Computed values

Q: What does r2SCAN give for an isolated [010] nanowire with a diameter of 0.77 nm, made of Cu3Al intermetallic (Pmmn, No. 59) (with a the shorter of a and b, 20 atoms per period, composition Al5Cu15, 300 K, current flowing along the wire) (remark: not checked against measurements)?
A: The ballistic conductance Gb is 5.92 G₀, the Sharvin conductance per unit cross section GSh/A is 0.980 ×10¹⁵ S/m², the ratio of ballistic conductance per cross-sectional area to that of the bulk is 1.04 and the conductivity normalised by its bulk value at the same constant τ is 0.745.

Q: What does rev-vdW-DF2 give for the reaction 3 Ni(tmeda)Cl2(g) + 1/2 [AlCl3]2(g) + 9/2 H2(g) → Ni3Al(s) + 3 tmeda(g) + 9 HCl(g) (tmeda: tetramethylethylenediamine) (remark: this method missed its lab check, putting depositions too far uphill)?
A: The ZPE-uncorrected reaction energy (electronic energies only) is 3.83 eV, the free energy change of the reaction at 200 °C, 1 bar of each gas is 0.13 eV, the free energy change of the reaction at 300 °C, 1 bar of each gas is -0.57 eV and the free energy change of the reaction at 400 °C, 1 bar of each gas is -1.27 eV.

Task: estimate the HSE06//r2SCAN+rVV10 result for the reaction H(g) → H(surface) on rutile SnO2(110) with 9.3 H/nm² adsorbed on the clean surface (in-plane supercell area: 1.29 nm2) (remark: not checked against measurements; a rebuilt layer, which a real surface needn't reach; sensitive to the slab's thickness).
Answer: mean energy of reaction for building up this coverage from zero -2.92 eV

Q: What does LAK on r2SCAN geometries give for the F-43m InP host with tin incorporated at 1.56% of the phosphorus lattice positions (3.1×10²⁰ cm⁻³) (neutral dopant repeated periodically, cell clamped at the dopant-free r2SCAN+rVV10 lattice, SO coupling ignored) (remark: not checked against measurements; its carriers are neither clearly free nor bound; the valence band edge is ill-defined)?
A: The calculated mean in-gap impurity-band position ⟨EIB⟩ − E_VBM (minority spin) is 0.23 eV, the calculated lower edge of the minority-spin impurity band in the gap relative to the VBM is 0.01 eV, the calculated highest energy of the dopant-induced gap band in the minority spin channel with respect to the VBM is 0.40 eV, the band filling of the minority-spin impurity states in the gap is 67 %, the projection of the spin-down (minority) in-gap impurity band onto the Sn atom is 27 % and the contribution of the atoms neighboring Sn to the minority-spin in-gap impurity band is 22 %.

Task: estimate the PBEsol on HSE06 geometries result for an indium–calcium defect pair (InGa–CaGa) in hexagonal GaN (charge 0, spin 1/2, about C1 symmetry, nucleus: Ga with 4 N at 1.92 to 1.95 Å, 1.95 Å from the atom with the most spin).
Answer: ⁶⁹Ga quadrupole coupling constant 13.2 MHz and atomic spin population (Voronoi partitioning) -0.002 electrons

Task: estimate the optB88-vdW//rev-vdW-DF2 result for the reaction Mo(CH2CHCH2)Cp(CO)2* → Mo(cyclo[CCHCHCHCH])(CH2CHCH2)(CO)2* + H* on Mo(321) precovered with 1.8 (Cp) per nm² (periodic surface cell of 1.67 square nanometres) (remark: the same calculation in rev-vdW-DF2 missed its lab check on clean surfaces' barriers; the clean surface was searched harder than the layer).
Answer: change in apparent activation energy relative to the clean surface, both measured from the gas phase 0.45 eV

Q: What does LAK on r2SCAN geometries give for an O atom (bonded to 1 In and 2 Ga; 3.63 Å from the defect) at an O vacancy holding two H (charge +2; as one H on metal and a hydroxyl; the missing O was bonded to 3 Ga; nearest metals Ga at 2.0 Å, Ga at 2.1 Å, Ga at 2.3 Å, Ga at 2.8 Å and Ga at 3.1 Å) in amorphous In-Ga oxide (In:Ga = 1:2) (remark: such values missed their lab check; a learned potential made the glass)?
A: The C_Q(¹⁷O) is 4.54 MHz.

Task: estimate the LDA result for perovskite-phase SrTiO3 ((111) film at +3% biaxial strain, space group Cc, pseudocubic axes a ≤ b ≤ c) (remark: the same calculation in r2SCAN+rVV10 missed its lab check; the cell is polar, so this may be a frozen ferroelectric's response; r2SCAN+rVV10 missed a lab check of how strain shifts anatase's soft mode; omits the quantum motion that keeps real SrTiO3 non-polar).
Answer: soft-mode dielectric strength normalised to the sum over all polar phonons (E ∥ a) 0.29 and soft-mode fraction of the ionic dielectric constant along c 0.48